Formula; Method; Remark; r(Zr···F) of the scissile bond in the transition structure [Å]; d(F–Al) at the transition state for the incipient bond [Å]; Imaginary frequency of the transition state (magnitude, rigid slab) [cm-1]; Bader charge on the adsorbate in the transition state (net) [e]; ZPE correction to Ea,fwd [eV]
reaction ZrF4* + Al* → ZrF3* + AlF* on Al-terminated D023-ZrAl3(110); rev-vdW-DF2; "the saddle is only one stage's, and another may be higher; DFT didn't follow the whole path"; 3.41; 1.69; 49; -1.59; 0.00